Simulation summary

crystal; symmetry; system; functional; remark; surface energy [J/m²]
Sm11Rh4Hg9; Cmmm; (110) surface plane, another cut; DFT-r2SCAN; -; 0.97
YZnAl; P63/mmc; (10-13) surface plane; DFT-r2SCAN; -; 1.32
HfNb3C4; P-3m1; (10-10) surface plane; DFT-PBEsol; -; 2.51
SnGeTe2; P21/m; (10-1) surface; DFT-r2SCAN; -; 0.23
ZrMo2N4; Cc; (310) surface plane; DFT-r2SCAN; may be polar; 2.54
Sc4TiTaMo4C10; P-3m1; (10-16) surface plane, another cut; DFT-r2SCAN; -; 1.75
Cs3TaSb8; C2; (40-1) surface plane; r2SCAN+rVV10; -; 0.22
PbGe5O12; P-31m; (0001) surface plane; DFT-r2SCAN; -; 1.22
Sc3ReOs2Ge2B; Amm2; (010) surface plane; DFT-r2SCAN; -; 2.04
Ir4Ge3As2Se3; P1; (100) surface plane; r2SCAN+rVV10; -; 1.18
Cs4Dy3BiS8; R-3m; (01-12) surface; DFT-r2SCAN; -; 0.33
Mg3TeSe2; Cc; (010) surface plane; r2SCAN+rVV10; -; 0.54